Simulation summary

crystal & symmetry & system & method & remark & result \\
\hline
MgRh2NiC & P4/mmm & -2.4% biaxial strain in the (110) plane & OFR2 & - & electronic density of states near the Fermi level (within about 0.2 eV) 0.267 states/eV per atom; energy relative to the unstrained structure 16.29 meV per atom; mean biaxial stress (tension positive) -8.928 GPa \\
Ru4RhAl & P-6m2, #187 & - & DFT-PBEsol & without LO-TO splitting & highest phonon wavenumber at q = 0 (without LO–TO splitting) 354 cm-1 \\
Mn5Os & Cmmm, #65 & - & DFT-PBEsol & doubtful & ΔE_f 0.00 eV atom⁻¹ \\
HfSeS & P2/m & - & r2SCAN+D3(BJ) & - & computed E_gap 0.87 eV \\
Ca4O3F2 & C2/m, #12 & - & DFT-HSE06 & - & computed min. direct gap 5.645 eV \\
MgHg3S2Te2 & R3m, #160 & - & DFT-r2SCAN & - & lowest optical-branch frequency at the BZ center (negative for an imaginary mode) 17.16 cm-1 \\
Si2Sb2TeSe5 & P1, #1 & - & M06-SX & - & computed min. direct gap 1.278 eV \\
Ga2AlAs3 & Cmc21, #36 & - & DFT-PBEsol & - & ΔE_f -0.35 eV atom⁻¹ \\
Ba2PdPtH8 & C2/m & - & BLYP & - & electron effective mass m* 0.39 m_0 \\
WPtCu & P-6m2, #187 & - & DFT-PBEsol & - & elastic Debye temperature θ_D 361.4 K \\
Lu2Zr2Ag & I4/mmm, #139 & - & DFT-PBEsol & - & volume 22.8 Å^3/atom \\
In3GaSb4 & P-43m, #215 & - & BEEF-vdW & - & lowest optical-branch frequency at the BZ center (negative for an imaginary mode) 33.23 cm-1 \\
Ge5SSe2Te2 & R3m, #160 & +1% (0001) biaxial strain & DFT-r2SCAN & without LO-TO splitting & highest phonon wavenumber at q = 0 (without LO–TO splitting) 237 cm-1 \\
Ag2HgSiS2Te2 & Fmm2 & - & DFT-r2SCAN & - & direction-averaged hole mass m_h (harmonic mean) 0.505 m_0 \\
MgHfCoGa & F-43m, #216 & using the MgHfRhGa cell parameters & revTPSS & - & net spin moment 0.22 Bohr magnetons per atom \\
Zn4HgO5 & I4/m, #87 & - & DFT-r2SCAN & - & ρ 8.401 g cm⁻³; avg. NN distance r_NN 2.060 Å; lattice parameter along the a axis 7.047 Å; lattice parameter c 4.316 Å; mean bond length between the Zn site and its 6 nearest neighbours 2.175 Å \\
MgAl2GeO6 & R3, #146 & - & SevenNet-0+D3(BJ) (machine-learned potential) & - & ΔE_f -2.68 eV atom⁻¹ \\
LiC2S2 & C2/m, #12 & - & DFT-r2SCAN & - & static relative permittivity 8.7 \\
Na2Te5 & C2/m, #12 & - & DFT-HSE06 & - & computed E_gap 0.45 eV \\
YAlIn2N4 & P-42m & - & DFT-HSE06 & - & electron effective mass m* 0.21 m_0 \\
BaNbP2O8 & C2/m & +1.5% uniaxial strain along [100] & DFT (LDA) & doubtful: a missing or small moment may come from starting with too little spin, or none & electronic density of states near the Fermi level (within about 0.4 eV) 0.532 states/eV per atom \\
PtPd2 & P-3m1 & - & DFT-r2SCAN & - & lattice parameter along the a axis 2.761 Å; lattice parameter c 6.816 Å; ρ 15.05 g cm⁻³; avg. NN distance r_NN 2.757 Å; minimum first-shell distance around Pd 2.755 Å; maximum first-shell Pd–neighbour separation r_max 2.786 Å \\
MgLaGa2 & P4/mmm, #123 & - & DFT-HSE06 & without LO-TO splitting & highest phonon wavenumber at q = 0 (without LO–TO splitting) 221 cm-1 \\
BaSbAs & P21/m & - & DFT-PBEsol & doubtful & electronic density of states near the Fermi level (within about 0.2 eV) 0.320 states/eV per atom \\
Pt2Sn & I4/mmm, #139 & - & TASK & - & electronic density of states near the Fermi level (within about 0.2 eV) 0.314 states/eV per atom; average band velocity magnitude at E_F 11.56 10⁵ m/s \\
InGaBi2O8 & P-1, #2 & - & DFT-r2SCAN & - & volume 12.7 Å^3/atom \\
Ti6InGe & P-6m2 & - & DFT-PBEsol & - & lowest optical-branch frequency at the BZ center (negative for an imaginary mode) 109.4 cm-1; ρ_ab (phonon-limited, 300 K) 169.8 micro-ohm cm; phonon contribution to the c-axis resistivity at 300 K 62.85 micro-ohm cm; EPC constant λ 0.491; electronic MFP λ_e (T = 300 K) 2.241 nm \\
Sr2Al3GaS4Se4 & Pm & - & PET-OMat-S (machine-learned potential) & - & arithmetic mean of the Voigt and Reuss shear moduli 19.21 GPa; polycrystalline Young's modulus (Hill) 48.11 GPa; Γ-point frequency of the computational cell's topmost phonon branch 462.0 cm-1; alloy formation enthalpy from the Cccm parent compounds SrGa2S2Se2 and SrAl2S2Se2 0.423 meV per atom; Poisson's ratio (Voigt–Reuss–Hill average) 0.252; longitudinal sound velocity v_l (polycrystalline) 4.065 km/s \\
HfTiAu & P4/nmm, #129 & - & DFT-PBEsol & without LO-TO splitting & highest phonon wavenumber at q = 0 (without LO–TO splitting) 300 cm-1 \\
IrAu3 & Pm-3m, #221 & - & SevenNet-0 (machine-learned potential) & - & lowest optical-branch frequency at the BZ center (negative for an imaginary mode) 50.74 cm-1 \\
TaMo2 & Cmcm, #63 & - & SevenNet-0 (machine-learned potential) & without LO-TO splitting & highest phonon wavenumber at q = 0 (without LO–TO splitting) 180 cm-1 \\
Y3GaAlN5 & I4mm, #107 & - & MS-B86bl & - & volume 13.2 Å^3/atom \\